{"formula": "AlP", "sg": "Pbca", "expt.": "AlP (F-43m): cohesive energy = 198 kcal/mol; AlP (sphalerite, F-43m): density = 2.36 g/cm³ (X-ray density)", "xc": "DFT-r2SCAN", "density [g/cm³]": 2.24, "energy above competing phases [meV/atom]": 77, "cohesive energy [eV/atom]": 4.17}
{"formula": "BaTa3W3N9", "sg": "P31m", "xc": "DFT-r2SCAN", "density [g/cm³]": 10.43, "energy above competing phases [meV/atom]": 129, "cohesive energy [eV/atom]": 6.67, "states at Fermi level [per eV per atom]": 0.28}
{"formula": "MgNiO2", "sg": "#123", "xc": "r2SCAN+U", "density [g/cm³]": 5.20, "energy above competing phases [meV/atom]": -5}
{"formula": "LiSrGaN2", "sg": "P21/c", "expt.": "LiSrGaN2 (monoclinic): density = 4.914 g/cm³ (173 K, calculated from X-ray cell)", "xc": "DFT-r2SCAN", "density [g/cm³]": 4.88, "energy above competing phases [meV/atom]": 11, "cohesive energy [eV/atom]": 3.90}
{"formula": "K6MgI8", "sg": "#225", "xc": "r2SCAN+rVV10", "density [g/cm³]": 3.19, "energy above competing phases [meV/atom]": 23, "cohesive energy [eV/atom]": 2.84}
{"formula": "ZnCrO4", "sg": "#63", "xc": "r2SCAN+rVV10", "density [g/cm³]": 4.28, "energy above competing phases [meV/atom]": -59, "cohesive energy [eV/atom]": 4.59}
{"formula": "MgInPSe", "sg": "Pmn21", "xc": "r2SCAN+rVV10", "density [g/cm³]": 3.99, "energy above competing phases [meV/atom]": 63, "cohesive energy [eV/atom]": 3.52}
{"formula": "CsSeS3", "sg": "#5", "xc": "r2SCAN+rVV10", "density [g/cm³]": 3.16, "energy above competing phases [meV/atom]": 36, "cohesive energy [eV/atom]": 3.04}
{"formula": "SnS", "sg": "#146", "expt.": "SnS (Pnma): density = 5.08 g/cm³ (288 to 298 K), cohesive energy = 682 kJ/mol, or 3.53 eV per atom (heats of formation)", "xc": "r2SCAN+rVV10", "density [g/cm³]": 4.74, "energy above competing phases [meV/atom]": 53, "cohesive energy [eV/atom]": 3.74}
{"formula": "cubic Sb2O3", "expt.": "density = 5.583 g/cm³ (senarmontite, X-ray); Sb2O3 (phase not stated): cohesive energy = 4.14 eV per atom (heats of formation)", "xc": "DFT-r2SCAN", "density [g/cm³]": 5.37, "energy above competing phases [meV/atom]": -57, "cohesive energy [eV/atom]": 4.13}
{"formula": "BiV2O4", "sg": "#9", "xc": "DFT-r2SCAN", "density [g/cm³]": 5.82, "energy above competing phases [meV/atom]": 84, "cohesive energy [eV/atom]": 5.47, "states at Fermi level [per eV per atom]": 0.19}
{"formula": "LuFeO3 orthoferrite", "expt.": "density = 8.46 g/cm³ (single crystal, X-ray density, X-ray diffraction)", "xc": "r2SCAN+U", "density [g/cm³]": 8.44, "energy above competing phases [meV/atom]": -11}
{"formula": "CdSnBi2", "sg": "#122", "xc": "r2SCAN+rVV10", "density [g/cm³]": 7.18, "energy above competing phases [meV/atom]": 82, "cohesive energy [eV/atom]": 2.39, "states at Fermi level [per eV per atom]": 0.04}
{"formula": "Ta2CAs2", "sg": "#164", "xc": "DFT-r2SCAN", "density [g/cm³]": 9.98, "energy above competing phases [meV/atom]": 192, "cohesive energy [eV/atom]": 6.26, "states at Fermi level [per eV per atom]": 0.49}
{"formula": "Ag2O(SO4)2", "sg": "#109", "xc": "DFT-r2SCAN", "density [g/cm³]": 3.03, "energy above competing phases [meV/atom]": 162, "cohesive energy [eV/atom]": 3.64}
{"formula": "NaTi5O4", "sg": "P-3m1", "xc": "r2SCAN+rVV10", "density [g/cm³]": 4.78, "energy above competing phases [meV/atom]": 27, "cohesive energy [eV/atom]": 6.02, "states at Fermi level [per eV per atom]": 0.21}
{"formula": "Mg2SbBO6", "sg": "#62", "xc": "DFT-r2SCAN", "density [g/cm³]": 4.65, "cohesive energy [eV/atom]": 5.35}
{"formula": "Zr2ZnN", "sg": "#194", "xc": "DFT-r2SCAN", "density [g/cm³]": 6.67, "energy above competing phases [meV/atom]": 113, "cohesive energy [eV/atom]": 5.47, "states at Fermi level [per eV per atom]": 0.38}
{"formula": "ScGeV2N2", "sg": "#194", "xc": "DFT-r2SCAN", "density [g/cm³]": 5.82, "energy above competing phases [meV/atom]": 44, "cohesive energy [eV/atom]": 5.73, "states at Fermi level [per eV per atom]": 0.57}
{"formula": "Ba2HfO4", "sg": "#139", "xc": "r2SCAN+U", "density [g/cm³]": 7.34, "energy above competing phases [meV/atom]": -10}
{"formula": "Pt5AlSi", "sg": "#123", "xc": "DFT-r2SCAN", "density [g/cm³]": 16.23, "energy above competing phases [meV/atom]": 11, "cohesive energy [eV/atom]": 5.98, "states at Fermi level [per eV per atom]": 0.43}
{"formula": "GdTiNbO6", "sg": "#33", "xc": "DFT-r2SCAN", "density [g/cm³]": 6.10, "energy above competing phases [meV/atom]": 4, "cohesive energy [eV/atom]": 6.96}
{"formula": "ScZr5Cu2Ga2Si7S2", "sg": "#59", "xc": "DFT (LDA)", "density [g/cm³]": 5.65, "energy above competing phases [meV/atom]": 48, "states at Fermi level [per eV per atom]": 0.34}
{"formula": "Mn3Co8Si5", "sg": "Pm-3m", "xc": "DFT-r2SCAN", "density [g/cm³]": 7.47, "energy above competing phases [meV/atom]": 5, "cohesive energy [eV/atom]": 4.89, "states at Fermi level [per eV per atom]": 0.19}
{"formula": "Rh2GeSb", "sg": "#26", "xc": "DFT-r2SCAN", "density [g/cm³]": 9.74, "energy above competing phases [meV/atom]": 15, "cohesive energy [eV/atom]": 4.86, "states at Fermi level [per eV per atom]": 0.15}
{"formula": "NiIrGa2", "sg": "#225", "xc": "DFT-r2SCAN", "density [g/cm³]": 12.35, "energy above competing phases [meV/atom]": 76, "cohesive energy [eV/atom]": 4.73, "states at Fermi level [per eV per atom]": 0.55}
{"formula": "Y6Ti21C26", "sg": "#225", "xc": "DFT-r2SCAN", "density [g/cm³]": 5.05, "energy above competing phases [meV/atom]": 185, "cohesive energy [eV/atom]": 6.74, "states at Fermi level [per eV per atom]": 0.24}
{"formula": "Ni2RhSi6", "sg": "I4/mmm", "xc": "DFT-r2SCAN", "density [g/cm³]": 5.29, "energy above competing phases [meV/atom]": 10, "cohesive energy [eV/atom]": 5.18, "states at Fermi level [per eV per atom]": 0.16}
{"formula": "Ir3Ge2", "sg": "#164", "xc": "DFT-r2SCAN", "density [g/cm³]": 15.65, "cohesive energy [eV/atom]": 6.00, "states at Fermi level [per eV per atom]": 0.22}
{"formula": "Ba7Ca8CdO16", "sg": "#31", "xc": "r2SCAN0", "density [g/cm³]": 4.98}
{"formula": "ScPtGa", "sg": "#62", "xc": "DFT-r2SCAN", "density [g/cm³]": 9.94, "energy above competing phases [meV/atom]": -67, "cohesive energy [eV/atom]": 5.33, "states at Fermi level [per eV per atom]": 0.43}
{"formula": "ScPd4Cd3", "sg": "#139", "xc": "DFT-r2SCAN", "density [g/cm³]": 9.88, "energy above competing phases [meV/atom]": -7, "cohesive energy [eV/atom]": 3.57, "states at Fermi level [per eV per atom]": 0.28}